Computed values

Al adatom on the Al/Ru-terminated (211) surface of CsCl-type RuAl, bulk-terminated surface by PBEsol (remark: the same calculation in r2SCAN missed its lab check on pure metals' adatoms; no saddle was resolved above the path's highest minimum; the saddle point is unconfirmed; this ideal face wouldn't be stable in equilibrium; uses lower magnetic states in which it wasn't relaxed) -> migration barrier along [01-1] 1.77 eV, migration barrier perpendicular to [01-1] 1.59 eV
diffusion of the Si self-interstitial along the Σ5 (310)[001] symmetric tilt grain boundary in fluorite NiSi2 by RPBE (remark: not checked against measurements; the defect's lowest form includes an antisite, and might come apart; a path might leave an antisite behind) -> migration barrier along [1-30] 1.27 eV, lowest-direction migration energy relative to bulk 0.12 eV, migration barrier in the easiest direction minus the bulk's, plus the segregation energy -2.75 eV
wurtzite GaN (P63mc), Au migration by the interstitial mechanism, path: the lowest for long-range travel within one plane, charge +1 by r²SCAN (remark: not checked against measurements) -> E<sub>m</sub> 1.03 eV, volume of migration, defined as +∂E<sub>m</sub>/∂p 1.2 Å^3, strain derivative of the migration barrier for biaxial strain in the (001) plane (tensile positive) -158 meV/%, lower limit over orientations of the slope of hopping barrier versus tensile strain, uniaxial loading along [100] -102 meV/%, (∂E<sub>m</sub>/∂ε)_max over orientations, uniaxial stress along [100], tension positive 42 meV/%
purple plague (AuAl<sub>2</sub>) (Fm-3m, #225), interstitial gold by PBEsol (remark: the same calculation in r2SCAN missed its lab check on diffusion in compounds) -> E<sub>m</sub> 1.37 eV, E<sub>a</sub> of diffusion including the defect formation energy, stoichiometric compound at 300 °C 2.62 eV
hafnium nitride (HfN) (Fm-3m, #225), diffusion of interstitial manganese by optB86b-vdW on r2SCAN geometries (remark: not checked against measurements) -> migration energy for three-dimensional diffusion 0.72 eV, formation energy of the highest transition state for Mn migration, referenced to bulk Mn 7.96 eV
zirconium (Zr) (P6<sub>3</sub>/mmc, #194), tantalum diffusion via vacancies, substituting for Zr, as a complex with a vacant Zr site by RPBE on r2SCAN geometries (remark: not checked against measurements) -> migration barrier within the (001) plane 0.92 eV, upper-bound activation energy for migration in three dimensions 1.09 eV, highest saddle-point energy for solute jumps, relative to the most stable solute–vacancy pair 0.92 eV, solute–vacancy binding energy (positive = attractive) 0.07 eV
Si-site vacancy at the Rh/Si-terminated surface of the MnP-type RhSi(101) slab, surface atoms displaced to the lowest-energy structure found in the as-cut cell by r²SCAN (remark: this method missed its lab check on pure metals' adatoms; a lower path may exist; uses lower magnetic states in which it wasn't relaxed) -> migration barrier perpendicular to [010] 2.74 eV, activation energy for diffusion perpendicular to [010] (formation + migration), stoichiometric crystal at 300 °C 3.62 eV
dimolybdenum nitride (Mo<sub>2</sub>N) (I4<sub>1</sub>/amd, #141), ruthenium diffusion via vacancies, substituting for Mo, as a complex with a vacant Mo site by RPBE on r2SCAN geometries (remark: not checked against measurements; the host's order may not be its lowest; the perfect host can distort, which makes this less sure; the ideal crystal is unstable in this method; a lower path may be missing; activation energies built on it missed their lab check) -> migration barrier within the (001) plane 2.50 eV, upper-bound activation energy for migration in three dimensions 2.51 eV, highest saddle-point energy for solute jumps, relative to the most stable solute–vacancy pair 2.19 eV